Computed values

- orthorhombic ordered Nb2WSi1.5Ge0.5 (Imma): r2SCAN+SOC DOS within ~0.4 eV of EF 0.553 states/eV per atom
- monoclinic C8H6S2 (P2_1/c): optB88-vdW (remark: doubtful: it includes the strain energy of another functional's geometry) formation energy 0.01 eV/atom
- Nb2Mn3Al (P4/mmm): PBEsol+DMFT maximum PM-phase persistent d-shell moment 1.368 Bohr magnetons, maximum equal-time d-shell moment 2.389 Bohr magnetons, mass enhancement factor 2.318
- trigonal CsMnFeO6 (P312): PET-OMat-S (machine-learned potential) cell volume per atom 16.3 Å³/atom